{"formula": "Hf3 N3 Ti1", "sg": "R3m, No. 160", "xc": "HSE06", "DOS within ~0.2 eV of EF [states/eV per atom]": 0.525}